DFT results

Task: estimate the r2SCAN result for TaAg3S4 (space group P-43m, No. 215).
Answer: density 4.67 g/cm³, energy above competing phases -25 meV/atom and cohesive energy 4.12 eV/atom

Q: What does PBE give for SnAuNd (space group F-43m, No. 216)?
A: The density is 9.34 g/cm³ and the energy above competing phases is -106 meV/atom.